monoclinic MnAuNbS4 (Cm)
functional: r2SCAN+rVV10
largest atomic magnetic moment: 3.87 Bohr magnetons
saturation magnetisation μ_0M_s: 0.00 T
absolute value of the spin polarization at E_F: 0.00 %
energy of the lowest non-ferromagnetic order relative to the ferromagnetic state: -68 meV per magnetic atom

orthorhombic YMgFe2 (Pmma)
functional: r2SCAN
largest atomic magnetic moment: 2.62 Bohr magnetons
saturation magnetisation μ_0M_s: 0.00 T
absolute value of the spin polarization at E_F: 0.00 %
energy of the lowest non-ferromagnetic order relative to the ferromagnetic state: -5 meV per magnetic atom

monoclinic Ba2In2SnN4 (P21/m)
functional: r2SCAN
largest atomic magnetic moment: 0.23 Bohr magnetons
saturation magnetisation μ_0M_s: 0.00 T
absolute value of the spin polarization at E_F: 0.00 %

triclinic TiSi2O5 (P-1)
functional: r2SCAN+U
largest atomic magnetic moment: 1.08 Bohr magnetons
saturation magnetisation μ_0M_s: 0.00 T

tetragonal Nb5Co3 (P4/mmm)
functional: r2SCAN
largest atomic magnetic moment: 1.68 Bohr magnetons
saturation magnetisation μ_0M_s: 0.44 T
absolute value of the spin polarization at E_F: 43 %
energy of the lowest non-ferromagnetic order relative to the ferromagnetic state: 20.3 meV per magnetic atom

rhombohedral Pt2CrTe2 (R3m)
functional: r2SCAN
largest atomic magnetic moment: 3.03 Bohr magnetons
saturation magnetisation μ_0M_s: 0.00 T
absolute value of the spin polarization at E_F: 0.00 %
energy of the lowest non-ferromagnetic order relative to the ferromagnetic state: -140 meV per magnetic atom

CuWF8 (P-1)
functional: r2SCAN+rVV10
largest atomic magnetic moment: 0.73 Bohr magnetons
saturation magnetisation μ_0M_s: 0.00 T
energy of the lowest non-ferromagnetic order relative to the ferromagnetic state: -43 meV per magnetic atom

monoclinic Cu2NiO4 (C2/c)
functional: r2SCAN+U
largest atomic magnetic moment: 1.68 Bohr magnetons
saturation magnetisation μ_0M_s: 0.00 T
energy of the lowest non-ferromagnetic order relative to the ferromagnetic state: -12 meV per magnetic atom

orthorhombic Fe4Ni5Sn9 (Cmmm)
functional: r2SCAN
largest atomic magnetic moment: 2.54 Bohr magnetons
saturation magnetisation μ_0M_s: 0.00 T
absolute value of the spin polarization at E_F: 0.00 %
energy of the lowest non-ferromagnetic order relative to the ferromagnetic state: -127 meV per magnetic atom

orthorhombic GeMo2N4 (Aea2)
functional: r2SCAN
largest atomic magnetic moment: 0.92 Bohr magnetons
saturation magnetisation μ_0M_s: 0.00 T
absolute value of the spin polarization at E_F: 0.00 %
energy of the lowest non-ferromagnetic order relative to the ferromagnetic state: -175.6 meV per magnetic atom

orthorhombic RaMn2N2 (Pnma)
functional: r2SCAN
largest atomic magnetic moment: 3.38 Bohr magnetons
saturation magnetisation μ_0M_s: 0.00 T
energy of the lowest non-ferromagnetic order relative to the ferromagnetic state: -285 meV per magnetic atom

cubic Bi4Ni6O19 (I23)
functional: r2SCAN
largest atomic magnetic moment: 0.27 Bohr magnetons
saturation magnetisation μ_0M_s: 0.07 T
absolute value of the spin polarization at E_F: 61 %
energy of the lowest non-ferromagnetic order relative to the ferromagnetic state: 19.9 meV per magnetic atom